| crystal | case | theory | remark | result |
|---|---|---|---|---|
| amorphous InGaZnO4 of low density (5.53 g/cm³) | O atom (bonded to 1 In, 2 Ga and 1 Zn; 3.61 Å from the defect) at two interstitial H from a split H2 (charge 0; as one H on metal and a hydroxyl; the metals nearest to either H are Zn at 1.6 Å, Ga at 2.4 Å, Zn at 2.5 Å, Ga at 2.6 Å and Zn at 2.7 Å) | LAK on r2SCAN geometries | such values missed their lab check; a learned potential made the glass | ¹⁷O quadrupolar coupling constant C_Q -3.17 MHz |
| amorphous ternary oxide containing indium and zinc in a mole ratio of 5 to 1 | O atom (bonded to 4 In; to 3 In without the defect; 2.78 Å from the defect) at an O vacancy (charge +2; the missing O was bonded to 4 In; nearest metals In at 2.4 Å, In at 2.4 Å, In at 2.6 Å, In at 2.7 Å and In at 3.6 Å) | r2SCAN meta-GGA | such values missed their lab check; a learned potential made the glass; the sign means little, as η is near 1 | ¹⁷O quadrupolar coupling constant C_Q -4.13 MHz; asymmetry parameter of the nuclear quadrupole interaction 0.90 |
| amorphous phase of In-Ga-Zn-O with 1:2:1 cation stoichiometry | O atom (bonded to 2 In, 1 Ga and 1 Zn at 1.99 to 2.23 Å), defect-free, quenched sample 5 | LAK on r2SCAN geometries | such values missed their lab check; a learned potential made the glass | ¹⁷O quadrupolar coupling constant C_Q 4.64 MHz |
| amorphous phase of In-Ga-Zn-O with 3:2:1 cation stoichiometry | O atom (bonded to 2 In and 2 Ga; 3.99 Å from the defect) at an O vacancy (charge 0; the missing O was bonded to 2 In and 2 Ga; nearest metals Ga at 1.7 Å, Ga at 1.8 Å, In at 2.0 Å, In at 2.4 Å and In at 3.5 Å) | HSE06 on r2SCAN geometries | such values missed their lab check; a learned potential made the glass; includes a lasting rearrangement of the glass | ¹⁷O quadrupolar coupling constant C_Q -2.81 MHz |
| amorphous ternary oxide containing gallium and zinc in a mole ratio of 5 to 1 | O atom (bonded to 2 Ga and 1 Zn; 2.94 Å from the defect) at an O vacancy holding two H (charge 0; as two H on metals; the missing O was bonded to 3 Ga; nearest metals Ga at 1.8 Å, Ga at 2.1 Å, Ga at 2.2 Å, Ga at 3.1 Å and Zn at 3.4 Å) | LAK on r2SCAN geometries | such values missed their lab check; a learned potential made the glass | ¹⁷O quadrupolar coupling constant C_Q 4.28 MHz |
| non-crystalline Ga2O3 | O atom (bonded to 3 Ga; 3.58 Å from the defect) at an O vacancy (charge +2; the missing O was bonded to 3 Ga; nearest metals Ga at 2.2 Å, Ga at 2.5 Å, Ga at 2.5 Å, Ga at 3.0 Å and Ga at 3.6 Å) | HSE06 on r2SCAN geometries | such values missed their lab check; a learned potential made the glass | ¹⁷O quadrupolar coupling constant C_Q 4.66 MHz |
| amorphous phase of In-Ga-Zn-O with 4:1:1 cation stoichiometry | O atom (bonded to 4 In; 3.30 Å from the defect) at an O vacancy (charge +2; the missing O was bonded to 3 In and 2 Zn; nearest metals In at 2.3 Å, Zn at 2.5 Å, In at 2.5 Å, Zn at 2.5 Å and In at 2.6 Å) | HSE06 on r2SCAN geometries | such values missed their lab check; a learned potential made the glass; includes a lasting rearrangement of the glass | ¹⁷O quadrupolar coupling constant C_Q -2.26 MHz |
| amorphous ternary oxide containing gallium and zinc in a mole ratio of 1 to 1 | O atom (bonded to 2 Ga and 2 Zn; 3.35 Å from the defect) at an O vacancy (charge 0; the missing O was bonded to 2 Ga and 1 Zn; nearest metals Ga at 1.4 Å, Zn at 1.8 Å, Ga at 2.0 Å, Zn at 3.1 Å and Zn at 3.2 Å) | LAK on r2SCAN geometries | such values missed their lab check; a learned potential made the glass | ¹⁷O quadrupolar coupling constant C_Q 3.46 MHz |